Simulation summary

Cu₇Ni (Fm3̄m) (-1.6% equibiaxial strain in (001)) was studied in EAM (force field), where its volume equals 11.6 Å³/atom.

La₂CoHfO₆ (P4/mmm) was studied in PET-OMat-S (machine-learned potential), where its volume equals 13.2 Å³/atom.

HfNb₃N₄ (Pmm2) (+1.5% equibiaxial strain in (010)) was studied in PET-MAD-S 1.6 (machine-learned potential), where its volume equals 11.2 Å³/atom.

In2GaAlN4 (P3m1) was studied in DFT (PBE), where its volume equals 13.6 Å³/atom.